Q: What does HSE06 ΔSCF on r2SCAN geometries give for Al on N's site in wurtzite AlN (P63mc) (charge +2, atom: Al with 2 N at 2.08 to 2.18 Å and 4 Al at 2.25 to 2.69 Å, part of the defect) (remark: such values missed their lab check, which had only other elements)?
A: The core-level Al 2p binding-energy shift (relative to the perfect crystal) is 0.38 eV.

Q: What does r2SCAN ΔSCF give for an aluminum–oxygen divacancy in sapphire (Al₂O₃) (charge -1, atom: Al with 6 O at 1.83 to 1.98 Å, 2.4 Å from the defect) (remark: such values missed their lab check, which had only other elements)?
A: The core-level Al 2p binding-energy shift (relative to the perfect crystal) is -1.14 eV, the initial-state part of the Al 2p shift (relative to the perfect crystal) is -1.18 eV and the final-state (screening) part of the Al 2p shift (relative to the perfect crystal) is 0.04 eV.